{"compound": "HI(ads) + O(ads) → OH(ads) + I(ads) on Al-terminated Ni₂Al₃(101̄1)", "method": "rev-vdW-DF2", "dTS(I-H), breaking bond [angstrom]": 1.73, "transition-state H–O distance for the bond being formed [angstrom]": 1.57, "magnitude of the TS imaginary frequency with the slab atoms held fixed [1/cm]": 123, "Bader charge on the adsorbate in the transition state (net) [e]": -1.78, "ZPE correction to the forward barrier [eV]": -0.01}